Simulation summary

OH-terminated α-cristobalite SiO2(101) with 4.9 single Si-OH groups per nm², band of the Si-O stretch of O bonded to Hf and Si (mixed with the Hf-O stretch of O bonded to Hf and Si; one mode per cell) at the reacting site before the step O-HfCl3* + Me2NNH2 → O-HfCl2(NHNMe2)* + HCl (earlier: HfCl4 binds at O-H and loses Cl as HCl), lateral cell size 1.6 nm²
functional: DFT (PBEsol)
remark: not checked against measurements; rough, from few k-points
IR band intensity per simulation cell (sum over both field directions parallel to the surface): 240 km/mol